According to r2SCAN meta-GGA, rhombohedral Al1 Ba1 Mg1 Pt1 (R3m) has a main component V_zz of the EFG tensor at Ba of -8.65 ×10²¹ V/m², a barium electric field gradient (EFG) asymmetry parameter of 0.00, a magnitude of C_Q(Ba) of 49.4 MHz, a highest Ba NQR frequency of 24.7 MHz, a main component V_zz of the EFG tensor at Mg of 2.95 ×10²¹ V/m² and a magnesium electric field gradient (EFG) asymmetry parameter of 0.00. At the r2SCAN meta-GGA level, tetragonal O5 Pu2 Se2 Ti2 (I4/mmm) shows an ε_2 at 0.5 eV excluding the intraband (Drude) term of 14, an ε_2 at 0.75 eV excluding the intraband (Drude) term of 10, an ε_2 at 1 eV excluding the intraband (Drude) term of 9.2, an ε_2 at 1.25 eV excluding the intraband (Drude) term of 5.8, an ε_2 at 1.5 eV excluding the intraband (Drude) term of 2.6 and an ε_2 at 2 eV excluding the intraband (Drude) term of 2.6. According to r2SCAN+U, Ac2CuCoO6 (C2/m) has a local magnetic moment on Cu of -0.85 Bohr magnetons and a local magnetic moment on Co of 2.76 Bohr magnetons. At the r2SCAN meta-GGA level, trigonal Ge1 In1 Se3 (P-31m) shows a band gap E_g neglecting spin-orbit coupling (r2SCAN) of 1.06 eV. At the r2SCAN+rVV10 shifted to the HSE06 gap level, triclinic C₁₂H₁₀Ho₂O₁₆ (P-1) (remark: 4f levels left out) shows a photon energy at which the direct absorption coefficient reaches 1 μm⁻¹ of 4.72 eV, a calculated excess of the optical onset over the energy gap of 0.02 eV, a photon energy at which the direct absorption coefficient reaches 10 μm⁻¹ of 4.81 eV, a direct contribution to the absorption coefficient at 589 nm of 0.00 per μm and an ideal solar cell efficiency η (thickness L = 0.5 μm, direct absorption) of 0.0 %. According to r2SCAN meta-GGA, Sr2PdZn3Sn4 (P-4m2) has a volume-normalised absorption cross-section of a small spherical particle in water over 400–700 nm of 16 μm²/μm³ and a volume-normalised absorption cross-section of a small spherical particle in water over 700–1350 nm of 7.1 μm²/μm³. According to r2SCAN meta-GGA, monoclinic F1 Lu1 O3 Se1 (P2₁/c) has a C44 of 46.5 GPa, a C55 of 37.7 GPa, a C66 of 47.1 GPa, a C15 of -10.4 GPa, a C25 of -14.4 GPa and a C35 of -11.1 GPa. According to r2SCAN+U, triclinic Cr2 O24 P6 Sb1 Ti3 (P1) has a formation energy per atom of -2.54 eV atom⁻¹. According to r2SCAN+U shifted to the HSE06 gap, monoclinic Al1 F6 Fe1 In1 (C2) has an index of refraction along c at a wavelength of 589 nm of 1.59, a refractive index for 589 nm light polarised parallel to the b-axis of 1.61 and a refractive index n along [100] at λ = 589 nm of 1.61. At the r2SCAN meta-GGA level, orthorhombic Ba5 Rh1 (Pmma) shows a mean atoms-in-molecules (AIM) charge on Ba of 0.40 e and a mean atoms-in-molecules (AIM) charge on Rh of -1.99 e. At the r2SCAN+U level, Ba4FeTi2O10 (Cmce) shows a Ba 5p orbital occupancy per atom of 5.9, a barycentre of the filled part of the Ba 5p band referenced to the valence band edge E_v of -10.99 eV, a Fe 3d orbital occupancy per atom of 5.9, a barycentre of the filled part of the Fe 3d band referenced to the valence band edge E_v of -3.73 eV, a Ti 3d orbital occupancy per atom of 2.0 and a barycentre of the filled part of the Ti 3d band referenced to the valence band edge E_v of -3.18 eV. At the r2SCAN+rVV10 shifted to the HSE06 gap level, triclinic S2 Se1 Si1 Tl2 (P-1) shows a n (λ = 589 nm, E at 27° to b) of 2.77, a refractive index at 589 nm for light polarized at 4° to a of 2.85 and a RI at 589 nm (28° from the c axis) of 2.99. According to r2SCAN meta-GGA, Y2TiIr4P3 (P-4m2) has a formation energy per atom of -1.13 eV atom⁻¹. According to r2SCAN+rVV10, monoclinic Ba2 H1 P1 (P2₁/c) has a B/G of 1.78, a longitudinal wave speed c_L of 3.62 km/s, a shear wave velocity of 2.05 km/s, an average sound velocity of 2.28 km/s, a T_D of 221 K and a κ_min of 0.45 W/m-K. According to HSE06 hybrid DFT, Cs2LiLuAs2 (Ibam) has a calculated smallest direct band-gap energy E_g,dir of 2.13 eV and a calculated E_g (with SOC) of 1.82 eV. According to r2SCAN+rVV10, monoclinic I8 Na2 Pb3 (C2/m) has a formation energy per atom of -0.93 eV atom⁻¹. At the r2SCAN+rVV10 level, tetragonal F2 I2 K2 Pb1 (I4/mmm) shows an energy separation between the two highest valence bands of 0.86 eV. According to r2SCAN meta-GGA, tetragonal Co1 Pd12 Sn3 (P4/mmm) has a density of states at the Fermi energy including spin-orbit interaction of 0.46 per eV per atom. According to r2SCAN+rVV10, monoclinic Cl6 Cs1 Ta1 (C2/c) has an electron density-of-states effective mass of 5.3 m0, an effective density of states in the conduction band at room temperature of 3e+20 cm⁻³, an energy distance from the lowest conduction band to the next of 0.00 eV, a hole mass of 8.1 m0, a m_dh* of 13 m0 and an effective density of states in the valence band at room temperature of 1.1e+21 cm⁻³. According to r2SCAN meta-GGA, tetragonal Al2 Pd5 Ta1 (I4/mmm) has an ε_2 at 0.5 eV excluding the intraband (Drude) term of 20, an ε_2 at 0.75 eV excluding the intraband (Drude) term of 26, an ε_2 at 1 eV excluding the intraband (Drude) term of 25, an ε_2 at 1.25 eV excluding the intraband (Drude) term of 23, an ε_2 at 1.5 eV excluding the intraband (Drude) term of 21 and an ε_2 at 2 eV excluding the intraband (Drude) term of 34. At the r2SCAN+rVV10 level, C14H24F4N4Ti (P-1) shows a C11 of 33.0 GPa, a C12 of 13.5 GPa, a C13 of 9.9 GPa, a C22 of 27.9 GPa, a C23 of 7.6 GPa and a C33 of 21.7 GPa. According to r2SCAN meta-GGA, orthorhombic Ca1 Ga1 Ge1 Zn2 (Imm2) has an average interband contribution to Im(ε) in the 800–2500 nm range of 16. According to r2SCAN shifted to the HSE06 gap, natroxalate (Na₂C₂O₄) has a photon energy at which the direct absorption coefficient reaches 1 μm⁻¹ of 5.36 eV, a calculated excess of the optical onset over the energy gap of 0.18 eV, a photon energy at which the direct absorption coefficient reaches 10 μm⁻¹ of 6.48 eV, a direct contribution to the absorption coefficient at 589 nm of 0.00 per μm and an ideal solar cell efficiency η (thickness L = 0.5 μm, direct absorption) of 0.0 %. According to r2SCAN+rVV10, La2YSe3 (P-3m1) has a C11 of 124 GPa, a C12 of 41.2 GPa, a C13 of 70.2 GPa, a C33 of 101 GPa, a C44 of 64.5 GPa and a C14 of 33.0 GPa.